* NbFeAl (#63): r²SCAN maximum on-site magnetic moment 2.40 μB, saturation magnetization 0.00 T, absolute value of the spin polarization at E$_{F}$ 0.00 %, magnetic energy difference ΔE = E$_{other}$ − E$_{FM}$ (lowest-energy other order) -16 meV per magnetic atom
* Ni$_{2}$O$_{3}$ (#167): r²SCAN maximum on-site magnetic moment 0.94 μB, saturation magnetization 0.52 T, absolute value of the spin polarization at E$_{F}$ 100 %, magnetic energy difference ΔE = E$_{other}$ − E$_{FM}$ (lowest-energy other order) 8 meV per magnetic atom